Calculated properties

PBEsol on rescaled r²SCAN geometries gives a P interstitial defect (P_i) in orthorhombic MoN (space group Pnma, orthorhombic) (P on the N site with the host atom pushed off it, p(P2) = 1 bar, assuming no compound formation) (remark: not checked against measurements; the defect's cell may have distorted, which slightly raises its energy; the small cell strains the interstitial, raising its energy) a log10 of the solubility in P atoms per host atom (100 °C) of -52.7, a log10 of the solubility in P atoms per host atom (400 °C) of -31.5 and a log10 of the solubility in P atoms per host atom (800 °C) of -21.6.

r2SCAN meta-GGA gives interstitial P in Ru2Al3 (space group I4/mmm) (under 1 bar each of PH3 and H2, if no compound forms) (remark: not checked against measurements) a log10 of the solubility in P atoms per host atom (100 °C) of -34.6, a log10 of the solubility in P atoms per host atom (400 °C) of -19.2 and a log10 of the solubility in P atoms per host atom (800 °C) of -11.9.

RPBE on rescaled r²SCAN geometries predicts that a P interstitial defect (P_i) in tetragonal RuO2 (space group P42/mnm, tetragonal) (at 1 bar P2, assuming no compound formation) (remark: not checked against measurements; run without spin, though r2SCAN would give the crystal moments) has a log10 of the solubility in P atoms per host atom (400 °C) of -2.2 and a log10 of the solubility in P atoms per host atom (800 °C) of -3.3.

RPBE on rescaled r²SCAN geometries predicts that a P interstitial defect (P_i) in orthorhombic IrSi (space group Pnma, orthorhombic) (P on the Si site with the host atom pushed off it, p(P2) = 1 bar, assuming no compound formation) (remark: not checked against measurements; the lowest interstitial has a host atom off its site, which may take a high barrier to reach; in the undisturbed crystal it would dissolve less, bind to vacancies more strongly and perhaps move faster) has a log10 of the solubility in P atoms per host atom (100 °C) of -22.9, a log10 of the solubility in P atoms per host atom (400 °C) of -14.7 and a log10 of the solubility in P atoms per host atom (800 °C) of -10.8.